{"compound": "NaTlZnF6", "space_group": "P-31c, trigonal", "method": "DFT (r2SCAN)", "electron DOS mass mde [m_0]": 0.71, "conduction-band effective DOS at 300 K [cm⁻³]": 1.5e+19, "CB1–CB2 separation [eV]": 0.69, "hole effective mass [m_0]": 32, "DOS effective mass m*_DOS (holes) [m_0]": 31, "300 K effective density of valence-band states NV [cm⁻³]": 4.4e+21}
{"compound": "Ag2Pb2US6", "space_group": "C2/m, monoclinic", "method": "r2SCAN+rVV10", "electron DOS mass mde [m_0]": 24, "conduction-band effective DOS at 300 K [cm⁻³]": 2.9e+21, "CB1–CB2 separation [eV]": 0.23, "hole effective mass [m_0]": 0.83, "DOS effective mass m*_DOS (holes) [m_0]": 1.4, "300 K effective density of valence-band states NV [cm⁻³]": 4e+19}
{"compound": "TlYCl6", "space_group": "R-3, rhombohedral", "method": "r2SCAN+rVV10", "electron DOS mass mde [m_0]": 3.4, "conduction-band effective DOS at 300 K [cm⁻³]": 1.6e+20, "CB1–CB2 separation [eV]": 2.91, "hole effective mass [m_0]": 4.1, "DOS effective mass m*_DOS (holes) [m_0]": 12, "300 K effective density of valence-band states NV [cm⁻³]": 1e+21}
{"compound": "Ca2AlGeP", "space_group": "P21/m", "method": "DFT (r2SCAN)", "electron DOS mass mde [m_0]": 0.39, "conduction-band effective DOS at 300 K [cm⁻³]": 6e+18, "CB1–CB2 separation [eV]": 0.96, "hole effective mass [m_0]": 0.28, "DOS effective mass m*_DOS (holes) [m_0]": 0.62, "300 K effective density of valence-band states NV [cm⁻³]": 1.2e+19}
{"compound": "C18H24N2O4", "space_group": "P-1, triclinic", "method": "r2SCAN+rVV10", "electron DOS mass mde [m_0]": 4.2, "conduction-band effective DOS at 300 K [cm⁻³]": 2.2e+20, "CB1–CB2 separation [eV]": 0.19, "hole effective mass [m_0]": 15, "DOS effective mass m*_DOS (holes) [m_0]": 13, "300 K effective density of valence-band states NV [cm⁻³]": 1.2e+21}
{"compound": "silver orthovanadate", "space_group": "P-43n, cubic", "method": "DFT (r2SCAN)", "electron DOS mass mde [m_0]": 1.4, "conduction-band effective DOS at 300 K [cm⁻³]": 4.1e+19, "CB1–CB2 separation [eV]": 0.52, "hole effective mass [m_0]": 1.7, "DOS effective mass m*_DOS (holes) [m_0]": 3.4, "300 K effective density of valence-band states NV [cm⁻³]": 1.6e+20}
{"compound": "La2MgZnSe5", "space_group": "Cmc2_1, orthorhombic", "method": "DFT (r2SCAN)", "electron DOS mass mde [m_0]": 0.98, "conduction-band effective DOS at 300 K [cm⁻³]": 2.4e+19, "CB1–CB2 separation [eV]": 0.36, "hole effective mass [m_0]": 0.77, "DOS effective mass m*_DOS (holes) [m_0]": 0.83, "300 K effective density of valence-band states NV [cm⁻³]": 1.9e+19}
{"compound": "BeGaVO4", "space_group": "Cmcm, orthorhombic", "method": "r2SCAN+U", "electron DOS mass mde [m_0]": 8.1, "conduction-band effective DOS at 300 K [cm⁻³]": 5.8e+20, "splitting between the lowest CB and the next like-spin CB [eV]": 0.00, "hole effective mass [m_0]": 5.2, "DOS effective mass m*_DOS (holes) [m_0]": 8.1, "300 K effective density of valence-band states NV [cm⁻³]": 5.8e+20}
{"compound": "CrAmCmHfO6", "space_group": "F-43m", "method": "r2SCAN+U", "electron DOS mass mde [m_0]": 20, "conduction-band effective DOS at 300 K [cm⁻³]": 2.2e+21, "splitting between the lowest CB and the next like-spin CB [eV]": 0.00, "E_CBM(opposite spin) − E_CBM [eV]": 0.68, "hole effective mass [m_0]": 2.4, "DOS effective mass m*_DOS (holes) [m_0]": 7.7}
{"compound": "Ba2InF8", "space_group": "C2/m, monoclinic", "method": "DFT (r2SCAN)", "electron DOS mass mde [m_0]": 9.4, "conduction-band effective DOS at 300 K [cm⁻³]": 7.2e+20, "hole effective mass [m_0]": 14, "DOS effective mass m*_DOS (holes) [m_0]": 22, "300 K effective density of valence-band states NV [cm⁻³]": 2.7e+21, "splitting between the top valence band and the next same-spin band [eV]": 0.00}
{"compound": "BaBeCl4", "space_group": "P21/m", "method": "r2SCAN+rVV10", "electron DOS mass mde [m_0]": 5.3, "conduction-band effective DOS at 300 K [cm⁻³]": 3.1e+20, "CB1–CB2 separation [eV]": 0.00, "hole effective mass [m_0]": 3.7, "DOS effective mass m*_DOS (holes) [m_0]": 5.7, "300 K effective density of valence-band states NV [cm⁻³]": 3.4e+20}
{"compound": "LiMnO(PO4)", "space_group": "P-1, triclinic", "method": "r2SCAN+U", "electron DOS mass mde [m_0]": 4.0, "conduction-band effective DOS at 300 K [cm⁻³]": 2e+20, "splitting between the lowest CB and the next like-spin CB [eV]": 0.15, "hole effective mass [m_0]": 3.8, "DOS effective mass m*_DOS (holes) [m_0]": 11, "300 K effective density of valence-band states NV [cm⁻³]": 8.9e+20}
{"compound": "Rb2PrPuO6", "space_group": "Fm-3m, cubic", "method": "DFT (r2SCAN)", "electron DOS mass mde [m_0]": 18, "conduction-band effective DOS at 300 K [cm⁻³]": 1.9e+21, "splitting between the lowest CB and the next like-spin CB [eV]": 0.00, "hole effective mass [m_0]": 4.1, "DOS effective mass m*_DOS (holes) [m_0]": 25, "300 K effective density of valence-band states NV [cm⁻³]": 3.2e+21}
{"compound": "C32H26CuN8O10", "space_group": "P-1, triclinic", "method": "r2SCAN+rVV10", "electron DOS mass mde [m_0]": 9.8, "conduction-band effective DOS at 300 K [cm⁻³]": 7.7e+20, "splitting between the lowest CB and the next like-spin CB [eV]": 0.34, "E_CBM(opposite spin) − E_CBM [eV]": 0.35, "DOS effective mass m*_DOS (holes) [m_0]": 8.9, "300 K effective density of valence-band states NV [cm⁻³]": 6.7e+20}
{"compound": "lithium chromium diphosphate", "space_group": "C2, monoclinic", "method": "r2SCAN+U", "electron DOS mass mde [m_0]": 6.6, "conduction-band effective DOS at 300 K [cm⁻³]": 4.3e+20, "splitting between the lowest CB and the next like-spin CB [eV]": 0.02, "hole effective mass [m_0]": 11, "DOS effective mass m*_DOS (holes) [m_0]": 19, "300 K effective density of valence-band states NV [cm⁻³]": 2.1e+21}
{"compound": "Ba3Bi2TeO9", "space_group": "P-3c1", "method": "DFT (r2SCAN)", "electron DOS mass mde [m_0]": 0.65, "conduction-band effective DOS at 300 K [cm⁻³]": 1.3e+19, "CB1–CB2 separation [eV]": 0.00, "hole effective mass [m_0]": 1.3, "DOS effective mass m*_DOS (holes) [m_0]": 4.7, "300 K effective density of valence-band states NV [cm⁻³]": 2.6e+20}
{"compound": "CaAcReO6", "space_group": "P312, trigonal", "method": "DFT (r2SCAN)", "electron DOS mass mde [m_0]": 1.6, "conduction-band effective DOS at 300 K [cm⁻³]": 5.2e+19, "CB1–CB2 separation [eV]": 0.30, "hole effective mass [m_0]": 2.3, "DOS effective mass m*_DOS (holes) [m_0]": 2.2, "300 K effective density of valence-band states NV [cm⁻³]": 7.9e+19}
{"compound": "SrIn2PaCl8", "space_group": "Pmmm, orthorhombic", "method": "r2SCAN+rVV10", "electron DOS mass mde [m_0]": 14, "conduction-band effective DOS at 300 K [cm⁻³]": 1.4e+21, "splitting between the lowest CB and the next like-spin CB [eV]": 0.04, "hole effective mass [m_0]": 44, "DOS effective mass m*_DOS (holes) [m_0]": 15, "300 K effective density of valence-band states NV [cm⁻³]": 1.4e+21}
{"compound": "In3NpF7", "space_group": "Cm, monoclinic", "method": "DFT (r2SCAN)", "electron DOS mass mde [m_0]": 25, "conduction-band effective DOS at 300 K [cm⁻³]": 3.1e+21, "splitting between the lowest CB and the next like-spin CB [eV]": 0.13, "E_CBM(opposite spin) − E_CBM [eV]": 0.46, "hole effective mass [m_0]": 2.5, "DOS effective mass m*_DOS (holes) [m_0]": 2.7}
{"compound": "BiPdSbO6", "space_group": "P-31c, trigonal", "method": "DFT (r2SCAN)", "electron DOS mass mde [m_0]": 7.1, "conduction-band effective DOS at 300 K [cm⁻³]": 4.7e+20, "CB1–CB2 separation [eV]": 0.14, "hole effective mass [m_0]": 2.0, "DOS effective mass m*_DOS (holes) [m_0]": 6.9, "300 K effective density of valence-band states NV [cm⁻³]": 4.5e+20}
{"compound": "Cs2CeSm2S6", "space_group": "C2/m", "method": "r2SCAN+rVV10", "electron DOS mass mde [m_0]": 33, "conduction-band effective DOS at 300 K [cm⁻³]": 4.8e+21, "CB1–CB2 separation [eV]": 0.15, "hole effective mass [m_0]": 2.0, "DOS effective mass m*_DOS (holes) [m_0]": 3.9, "300 K effective density of valence-band states NV [cm⁻³]": 1.9e+20}
{"compound": "Na6MnBr6Cl2", "space_group": "Fm-3m", "method": "r2SCAN+U+rVV10", "electron DOS mass mde [m_0]": 1.9, "conduction-band effective DOS at 300 K [cm⁻³]": 6.7e+19, "splitting between the lowest CB and the next like-spin CB [eV]": 0.00, "hole effective mass [m_0]": 2.3, "DOS effective mass m*_DOS (holes) [m_0]": 3.0, "300 K effective density of valence-band states NV [cm⁻³]": 1.3e+20}
{"compound": "potassium manganese trichloride", "space_group": "Pnma, orthorhombic", "method": "r2SCAN+U", "electron DOS mass mde [m_0]": 2.8, "conduction-band effective DOS at 300 K [cm⁻³]": 1.2e+20, "splitting between the lowest CB and the next like-spin CB [eV]": 0.12, "hole effective mass [m_0]": 11, "DOS effective mass m*_DOS (holes) [m_0]": 8.3, "300 K effective density of valence-band states NV [cm⁻³]": 6e+20}
{"compound": "CsNa2BSeS2", "space_group": "Pmmn, orthorhombic", "method": "r2SCAN+rVV10", "electron DOS mass mde [m_0]": 3.0, "conduction-band effective DOS at 300 K [cm⁻³]": 1.3e+20, "CB1–CB2 separation [eV]": 0.00, "hole effective mass [m_0]": 1.4, "DOS effective mass m*_DOS (holes) [m_0]": 2.8, "300 K effective density of valence-band states NV [cm⁻³]": 1.2e+20}
{"compound": "CsHBr2", "space_group": "I4/mcm, tetragonal", "method": "r2SCAN+rVV10", "electron DOS mass mde [m_0]": 0.39, "conduction-band effective DOS at 300 K [cm⁻³]": 6e+18, "CB1–CB2 separation [eV]": 0.60, "hole effective mass [m_0]": 1.7, "DOS effective mass m*_DOS (holes) [m_0]": 6.1, "300 K effective density of valence-band states NV [cm⁻³]": 3.7e+20}
{"compound": "K2Mn(SO4)2·2H2O", "space_group": "P-1", "method": "r2SCAN+U", "electron DOS mass mde [m_0]": 0.52, "conduction-band effective DOS at 300 K [cm⁻³]": 9.5e+18, "splitting between the lowest CB and the next like-spin CB [eV]": 0.47, "hole effective mass [m_0]": 4.9, "DOS effective mass m*_DOS (holes) [m_0]": 5.9, "300 K effective density of valence-band states NV [cm⁻³]": 3.6e+20}
{"compound": "AlAsS3", "space_group": "C2/m, monoclinic", "method": "r2SCAN+rVV10", "electron DOS mass mde [m_0]": 1.4, "conduction-band effective DOS at 300 K [cm⁻³]": 4.4e+19, "CB1–CB2 separation [eV]": 0.06, "hole effective mass [m_0]": 1.1, "DOS effective mass m*_DOS (holes) [m_0]": 4.7, "300 K effective density of valence-band states NV [cm⁻³]": 2.6e+20}
{"compound": "Cs2NaMnF6", "space_group": "I4/mmm, tetragonal", "method": "r2SCAN+U", "electron DOS mass mde [m_0]": 6.2, "conduction-band effective DOS at 300 K [cm⁻³]": 3.9e+20, "E_CBM(opposite spin) − E_CBM [eV]": 2.15, "hole effective mass [m_0]": 12, "DOS effective mass m*_DOS (holes) [m_0]": 7.0, "300 K effective density of valence-band states NV [cm⁻³]": 4.7e+20}
{"compound": "C12H16Cl4CuN2", "space_group": "C2/c, monoclinic", "method": "r2SCAN+rVV10", "electron DOS mass mde [m_0]": 21, "conduction-band effective DOS at 300 K [cm⁻³]": 2.4e+21, "splitting between the lowest CB and the next like-spin CB [eV]": 1.82, "DOS effective mass m*_DOS (holes) [m_0]": 18, "300 K effective density of valence-band states NV [cm⁻³]": 1.9e+21, "splitting between the top valence band and the next same-spin band [eV]": 0.14}
{"compound": "CaYCuTeSe2", "space_group": "Cmcm, orthorhombic", "method": "r2SCAN+rVV10", "electron DOS mass mde [m_0]": 1.1, "conduction-band effective DOS at 300 K [cm⁻³]": 3e+19, "CB1–CB2 separation [eV]": 0.19, "hole effective mass [m_0]": 0.55, "DOS effective mass m*_DOS (holes) [m_0]": 1.6, "300 K effective density of valence-band states NV [cm⁻³]": 5e+19}
{"compound": "As2Se2S", "space_group": "C2/m, monoclinic", "method": "r2SCAN+rVV10", "electron DOS mass mde [m_0]": 0.59, "conduction-band effective DOS at 300 K [cm⁻³]": 1.1e+19, "CB1–CB2 separation [eV]": 0.07, "hole effective mass [m_0]": 0.56, "DOS effective mass m*_DOS (holes) [m_0]": 1.2, "300 K effective density of valence-band states NV [cm⁻³]": 3.3e+19}
{"compound": "CaNpF6", "space_group": "Fm-3m, cubic", "method": "DFT (r2SCAN)", "electron DOS mass mde [m_0]": 28, "conduction-band effective DOS at 300 K [cm⁻³]": 3.6e+21, "splitting between the lowest CB and the next like-spin CB [eV]": 0.18, "E_CBM(opposite spin) − E_CBM [eV]": 0.23, "DOS effective mass m*_DOS (holes) [m_0]": 40, "300 K effective density of valence-band states NV [cm⁻³]": 6.4e+21}